orthorhombic HfO₂ (Pca2₁, #29), C_O-N_O complex, charge 0, spin 1/2, on the O site with 4 Hf at a mean 2.18 Å and the O site with 4 Hf at a mean 2.18 Å, about C1 symmetry, nucleus: Hf with 6 O at 2.07 to 2.22 Å and 1 C at 2.37 Å, 2.37 Å from the atom with the most spin by HSE (remark: the electron may be partly the host's own; the isotropic part lacks core polarization) → principal ¹⁷⁷Hf hyperfine value (smallest in size) 64.9 MHz, principal ¹⁷⁷Hf hyperfine value (middle in size) 66.9 MHz, principal ¹⁷⁷Hf hyperfine value (largest in size) 83.7 MHz